Computed values

Formula  Symmetry  Case  Method  Remark  Electron band mass [m_0]
Co2NiRb2S4  Fmmm, No. 69  -  HSE12s  -  0.83
YScCSe  R3m  -  HSE06  -  0.32
Br2Cl4PtTl2  I4/mmm, No. 139  -  HISS  -  0.60
Sr3Sn2GeF18  R32  -  PBEsol  -  0.72
CaP4Sr2  Fdd2, No. 43  -  PBEsol  doubtful  0.40
IO6PbSc  P312, No. 149  -  mBEEF  -  0.77
Ge2HfO8Sn  Imm2, No. 44  -  r²SCAN  -  0.29
SrTe3  P-421m, No. 113  -  r²SCAN+rVV10  -  0.32
CdCl2SSn  Cmcm, No. 63  -  HSE12s  -  0.43
ordered W0.4Mo0.6Se2  Cm, No. 8  freestanding sheet, 2L  HSE06+D3(BJ)  -  0.42
La3O6Sc  R3, No. 146  -  r²SCAN-L  doubtful: the cell isn't fully relaxed  1.04
Zr4I4BrCl3  P1  -  r²SCAN+D3(BJ)  doubtful  0.88